Computed values

With DFT-HSE06, we obtain for an adatom of P on free-standing monolayer 2H-MoTe2 (remark: such values missed their lab check) a transition level above valence band (+2/+1) of -0.29 eV, a transition level below conduction band (+2/+1) of 1.86 eV, a transition level relative to the vacuum level (+2/+1) of -5.51 eV, a transition level above valence band (+1/0) of 0.18 eV, a transition level below conduction band (+1/0) of 1.39 eV and a transition level relative to the vacuum level (+1/0) of -5.03 eV. Calculations on a free-standing (001) film of 6 cation layers cut from tetragonal (P42/nmc) HfO2 (indexed on a 3.6 × 3.6 × 5.2 Å cell, 2×1 cell, bare) with r²SCAN+rVV10 (remark: not checked against measurements; it may have no barrier to the lower form; only metastable) yield a spacing between cation layers 1 and 2 (counted from the surface, mean of both faces) of 2.661 Å, a spacing between cation layers 2 and 3 (counted from the surface, mean of both faces) of 2.599 Å and a spacing between cation layers 3 and 4 (counted from the surface, mean of both faces) of 2.597 Å. With DFT-r2SCAN, we obtain for an In atom (bonded to 6 O; 2.75 Å from the defect) at interstitial H (charge +1; as a hydroxyl; nearest metals In at 2.7 Å, In at 2.8 Å, In at 2.9 Å, In at 2.9 Å and In at 3.0 Å) in amorphous 2:3:1 indium-gallium-zinc oxide (remark: such values missed their lab check, which had only other elements; a learned potential made the glass; the sign means little, as η is near 1) a quadrupole coupling C_Q of ¹¹⁵In of -284 MHz and a field-gradient asymmetry η of 0.95. With harmonic transition-state theory on optB88-vdW//rev-vdW-DF2, we obtain for CHC(ads) → CH(ads) + C(ads) on mixed-terminated (Co/Si) CoSi(100) (remark: the same calculation in rev-vdW-DF2 missed its lab check on barriers) a log10 of the forward rate constant in s⁻¹ (200 °C) of -3.5, a log10 of the forward rate constant in s⁻¹ (300 °C) of -0.7 and a log10 of the forward rate constant in s⁻¹ (400 °C) of 1.3. With r²SCAN+rVV10, we obtain for the etch reaction MgCl2(s) + en(g) → MgCl2(en)(g) (en = ethylenediamine) of bulk MgCl2 (R-3m) an overall reaction energy per atom removed of 0.39 eV. With DFT-HSE06, we obtain for O interstitial near the amorphous HfO2/amorphous InGaZn4O7 interface (2.8 Å into the amorphous InGaZn4O7 from interface 1, bonded to 1 In + 1 O + 1 Zn at charge +1, bonded to 1 Ga + 3 Zn at charge -2) (remark: one site in one model; the defect moves or rebonds away from this site; its depth differs with its charge; this method missed its lab check) an effective correlation energy U (charge 0) of 1.35 eV and an effective correlation energy U (charge -1) of -0.49 eV. Calculations on gaseous Ru(C6H6)(chd) (name: (benzene)(1,3-cyclohexadiene)ruthenium) with B2GP-PLYP-D3(BJ)//ωB97X-D3(BJ) (remark: not checked against measurements; more diffuse functions might bind the anion more; the ion is at best metastable) yield an adiabatic electron affinity of -0.76 eV and an anion vertical detachment energy of 0.04 eV. With one-shot HSE06 on r²SCAN+rVV10 orbitals and geometries, we obtain for a freestanding HfO2 membrane with (001) faces and 6 cation layers, derived from the polar oIII polymorph (Pca2_1) (polar axis c, 1×2 cell, with 2 × (OH⁻ added on the positive face and H⁺ added on the negative face), doped with 1 Al for Hf and 1 F for O per 52 Å² cell, dopants in the outermost cation layer at the polarization's positive face) (remark: the same calculation in r2SCAN+rVV10 missed its lab check) a segregation energy from the film's middle (negative if favorable) of -1.192 eV per Al. With PBEsol on HSE06 geometries, we obtain for an In dopant on an Al site in alpha-Al2O3 (charge -1, spin 1/2, about C3 symmetry, nucleus: O with 3 Al at 1.82 to 1.93 Å and 1 In at 2.34 Å, 2.34 Å from the atom with the most spin, mean of 3 alike) (remark: this charge is never the stable one) an isotropic ¹⁷O hyperfine coupling a of -36.1 MHz, an axial ¹⁷O hyperfine coupling b (A∥ = a + 2b) of -3.19 MHz, a quadrupole coupling eQVzz/h of ¹⁷O of 2.21 MHz and a net spin on the atom (in its Voronoi cell) of 0.026 electrons. Calculations on diffusion of the Si vacancy along the (131) twin boundary in C54 TiSi2 (with a the shortest axis and c the longest) with DFT-PBEsol (remark: not checked against measurements) yield a migration barrier (along [10-1]) of 0.99 eV, a migration barrier (in the plane, perpendicular to [10-1]) of 1.27 eV, a migration barrier in the easiest direction minus the bulk's of 0.51 eV and a migration barrier in the easiest direction minus the bulk's, plus the segregation energy of -0.75 eV. Calculations on Ni(tmeda)Cl2 adsorbed on Ni(111) (tmeda: tetramethylethylenediamine) with detailed balance with unit sticking on optB88-vdW//rev-vdW-DF2 (remark: the same calculation in rev-vdW-DF2 missed its lab check on binding energies; some starts fell apart, so it may be short-lived) yield a log10 of the desorption rate constant in s⁻¹ (200 °C) of -7.8, a log10 of the desorption rate constant in s⁻¹ (300 °C) of -3.6 and a log10 of the desorption rate constant in s⁻¹ (400 °C) of -0.7. Calculations on fcc-Ir(111)/F/fcc-Ir(111) with an interfacial F areal density of 12.1 nm⁻² (bottom-up stacking order, aligned close-packed rows, the two electrodes twinned with respect to each other) with LAK + Landauer transport (remark: the same calculation in r2SCAN missed its lab check on sharp joins of pure metals; an idealized interface) yield a specific resistance of 1.42 fΩ m², a mean electron reflection probability of 72.5 % and a Landauer conductance per area of 0.5121 ×10¹⁵ S/m². With DFT-r2SCAN, we obtain for the recoil ejection of N from the surface of bare β-Si3N4(10-10) (N recoil perpendicular to and away from the surface, outermost site, 2 N–Si surface bonds, cell area 1.32 nm², 0 K) a mean length of its N-Si bonds to the surface (before the kick) of 1.62 Å, a Bader charge of the kicked N (before the kick) of -2.16 e and a mean Bader charge of the Si bonded to it (before the kick) of 3.04 e. With PBE0-D3(BJ)//ωB97X-D3(BJ), we obtain for the gas-phase dissociative ionization e⁻ + C2N2 → NCC⁺ + N + 2 e⁻ (parent molecule: cyanogen) a thermochemical threshold energy at 0 K of 19.73 eV. With scalar-relativistic MP2, we obtain for an isolated system of one neutral magnesium atom and one neutral calcium atom (lowest electronic state found, head-on collision, vs. center-of-mass energy) (remark: not checked against measurements) a distance of closest approach (at 30 eV) of 1.261 Å, a distance of closest approach (at 100 eV) of 0.915 Å, a distance of closest approach (at 300 eV) of 0.629 Å, a distance of closest approach (at 1000 eV) of 0.4178 Å and a distance of closest approach (at 3000 eV) of 0.2555 Å. With ωB97X-D3(BJ), we obtain for gaseous Zn(tBu)2⁺ (doublet, cation of: bis(tert-butyl)zinc) a zero-point energy of 6.544 eV. Calculations on the reaction SiH2Cl2(g) → SiHCl2* + H* (dissociative adsorption) at the two atoms of one dimer (bare Si and bare Si) on clean Si0.25Ge0.75(001)-2×1 (2.51 nm² cell) with rev-vdW-DF2//r²SCAN+rVV10 (remark: not checked against measurements; one random arrangement of the alloy) yield an adsorption energy before reaction (negative if bound) of -0.35 eV and a reaction energy (from the separated reactants to the product) of -2.07 eV. With DFT-r2SCAN, we obtain for a H dopant on an O site in rutile GeO2 (#136) a unpaired electrons (charge +1) of 0.0 and a unpaired electrons (charge 0) of 1. With rev-vdW-DF2, we obtain for SiH2Br* on Mo(321) a net Bader charge on the adsorbate of -0.66 e, a work function change on adsorption (one adsorbate per 1.11 nm²) of 0.04 eV and a highest harmonic wavenumber of the adsorbate of 1403 cm-1. With rev-vdW-DF2, we obtain for Ta((CH3)3CN)(HN(CH3)2)(N(CH3)2)2N adsorbed on N-terminated ε-TaN(10-11) a shortest bond from adsorbate Ta to surface N of 2.36 Å, a shortest bond from adsorbate Ta to surface Ta of 3.31 Å, a shortest bond from adsorbate N to surface Ta of 1.99 Å, a C-C bond length within the adsorbate of 1.54 Å, a longest Ta-N bond length within the adsorbate of 2.37 Å and a longest C-N bond length within the adsorbate of 1.49 Å. With DFT-r2SCAN, we obtain for Al at the Cu(111)/Ta-terminated rock-salt TaN(111) coincidence interface (areal solute density 1/0.72 nm⁻², commensurate 13:9 surface cells, θ = 13.9°, ε(TaN) = -2.3%, -2.3%) (remark: this method missed its lab check; an idealized interface, with no sites tried inside the TaN; the partner has distorted; the conductor would break within itself first) a Rice-Wang change in the work of separation per solute atom (negative if embrittling) (solute on the TaN fracture surface) of 0.47 eV and a change in the work of separation per area (solute on the TaN fracture surface) of 0.10 J/m². Calculations on the gas-phase silylation reaction SiH(CH3)3 + SiH4 → CH3SiH(CH3)SiH3 + CH4 with ωB97X-D3(BJ) yield a reaction entropy at 298 K and 1 bar of 14.4 J/(mol K) and a zero-point contribution to the reaction enthalpy of 4.4 kJ/mol. Calculations on the etch step (*Ge)GeCl3 → *GeCl + GeCl2(g) (GeCl2 leaving; once the site has reacted with 2 Cl2) on Ge(100)-(2×1), with one Cl on each dimer atom (1.28 nm² cell) with r²SCAN+rVV10 (remark: this method missed its lab check on barriers; includes the strain of a crowded layer) yield an activation barrier of 0.45 eV and a reverse barrier (from the adsorbed products) of 0.46 eV. Calculations on a Rh dopant on a Zn site in wurtzite ZnO (spin-polarized, total moment 1 μB at charge state +2 and 2 μB at charge state +1) with DFT-HSE06 (remark: such values missed their lab check) yield an emission width at 0 K (electron capture at charge +2) of 0.49 eV.